Tl4CdHgSi2Te8 [P-42m] was studied in optPBE-vdW (remark: doubtful: it includes the strain energy of another functional's geometry), where its mixing energy relative to Tl2HgSiTe4 and Tl2CdSiTe4 in the I-42m structure equals 0.070 meV atom⁻¹.

Within PBEsol, Er replacing In in In1 Sb1 [P3m1] (1 in 18) is found to have an a-axis length of 4.618 Å, a lattice parameter c of 7.596 Å, an average distance from the dopant site to its 4 nearest neighbors of 2.971 Å and a relative change in volume per atom of 1.077 %.

Within rev-vdW-DF2, the Va(Hf) (q = 0) defect (next to 6 N) in CHfNNb [P3m1] (supercell of 32 atoms) is found to have a DOS within ~0.4 eV of E_F of 0.323 states/eV per atom.

The Pb(Ga) defect in F6GaNa3 [R-3] (1/4 substitution) was studied in PBEsol+D3(BJ) (remark: doubtful: it includes the strain energy of another functional's geometry), where its substitutional energy equals 3.89 eV.

Within PBEsol, a neutral Ag vacancy in Mg2AgGeTe4 [I-42m] (32-atom cell) is found to have a DOS within ~0.4 eV of E_F of 0.285 states/eV per atom.

Within r²SCAN, the Va(Cu) (q = 0) defect in CuNi2Sb [Fm-3m] (supercell of 32 atoms) is found to have a DOS within ~0.4 eV of E_F of 0.518 states/eV per atom.

A (100)-oriented film of AlInO3 (≈10-Å-thick layer, indices in the ordered crystal's lattice basis) was studied in PBEsol, where its EA equals 4.99 eV.

orthorhombic LaO3Y [Pnma] was studied in PBE0, where its calculated max. energy gap near E_F equals 7.055 eV and its calculated highest occupied to lowest unoccupied eigenvalue gap equals 7.055 eV.